[r²SCAN] β-CuCNS (P63mc, no. 186), Pb-for-Cu substitution, 1 of 8 replaced: net spin moment of the cell = 1 μB, largest spin moment on one atom = 0.173 μB
[MS1] Co2NiAl5 (R-3m, no. 166): density of states within about 0.4 eV of the Fermi level = 0.493 states/eV per atom, spin polarisation near the Fermi level = -31.32 %, largest spin moment on one atom = 1.685 μB
[r²SCAN] ordered In0.4Al0.2Ga0.4As0.8Sb0.2 (Cm, no. 8): volume = 26.2 Å³ per atom
[HSE06] tetragonal silver indium selenide, Na-for-Ag substitution, 1 of 8 replaced: substitution energy = -1.49 eV
[r2SCAN+rVV10] (110)-oriented NiCuAl2 surface (Fm-3m, no. 225), 6.2 Å thick film: surface energy = 1.68 J/m²
[PBEsol] In5GaAs2Sb4 (C2), (100) surface, 13.4 Å film: ionization potential = 4.53 eV
[PBEsol] (001)-oriented Sr3ZnIn surface (Cmcm, no. 63), 5.6 Å thick film: calculated band gap = 0.00 eV
[PBEsol] HfPb5O8 (Cccm, no. 66), small pair separation: calculated widest gap near the Fermi level = 1.513 eV, calculated gap between filled and empty levels = 1.513 eV
[LDA] GeSi5 (P2, no. 3), neutral missing Ge atom, germanium-rich, 48 atoms/cell (remark: doubtful: it includes the strain energy of another functional's geometry): defect formation energy = 3.65 eV
[r2SCAN+SOC] (11-20)-oriented CaHgBr2 surface (R-3m, no. 166), 10.4 Å thick film: ionization potential = 5.72 eV
[PBEsol] YbCu2 (P63/mmc, no. 194), Mn-for-Cu substitution (site 1 of 2), 1 of 24 replaced: substitution energy = 0.95 eV
[PBEsol+DMFT] NiIn2Te4 (C2, no. 5): calculated band gap = 0.00 eV